Calculated properties

Rh(111) with adsorbed CH2CCHCH by rev-vdW-DF2 => d_min(C–Rh), adsorbate C to surface Rh 1.99 Å, longest C-H bond length in the adsorbate 1.11 Å, longest intra-adsorbate C-C bond length 1.44 Å